Computed values

GGA-PBEsol run on nickel monoaluminide (NiAl) (Pm-3m), Cr_Al finished: Cr defect site moment along the supercell's total magnetic moment = 2.56 Bohr magnetons